Q: What does r2SCAN give for Si at the bcc Mo Σ13 (431)[-111] symmetric tilt boundary (substitutional at a Mo site 2.3 Å from the GB plane, one solute per 1.01 nm²) (remark: this method missed its lab check)?
A: The dopant or impurity segregation energy, bulk Mo substitutional site as zero (negative if trapped) is -0.25 eV.